Simulation summary

HfZrSi2 (Amm2) was studied in r2SCAN meta-GGA, where its quadrupole coupling size (Zr) equals 7.28 MHz and its highest NQR line (Zr) equals 2.18 MHz.
Within r2SCAN meta-GGA, Al<sub>3</sub>Ga<sub>4</sub>InLa<sub>2</sub> (#115) is found to have a quadrupole coupling size (In) of 137 MHz and a highest NQR line (In) of 22.8 MHz.
Within r²SCAN+rVV10, C<sub>12</sub>H<sub>8</sub>N<sub>2</sub>O<sub>4</sub>S (#15) is found to have a quadrupole coupling size (S) of 36.8 MHz and a highest NQR line (S) of 20.5 MHz.
Within r2SCAN meta-GGA, Rh<sub>4</sub>MgCa<sub>2</sub>As<sub>3</sub> (#115) is found to have a quadrupole coupling size (Mg) of 0.911 MHz and a highest NQR line (Mg) of 0.273 MHz.
Within r2SCAN meta-GGA, Ni<sub>4</sub>BaAs<sub>3</sub> (#123) is found to have a quadrupole coupling size (Ni) of 5.08 MHz and a highest NQR line (Ni) of 2.57 MHz.
NaCuF2 (R-3m) was studied in r2SCAN meta-GGA, where its quadrupole coupling size (Cu) equals 28.1 MHz, its highest NQR line (Cu) equals 14.0 MHz, its field gradient Vzz (F) equals 9.49 ×10²¹ V/m² and its field gradient's asymmetry (F) equals 0.00.
Mn<sub>4</sub>TaSc (#160) was studied in r2SCAN meta-GGA, where its quadrupole coupling size (Ta) equals 596 MHz and its highest NQR line (Ta) equals 128 MHz.
Within r2SCAN meta-GGA, RuRh5Pd2 (I4/mmm) is found to have a quadrupole coupling size (Pd) of 27.1 MHz and a highest NQR line (Pd) of 8.13 MHz.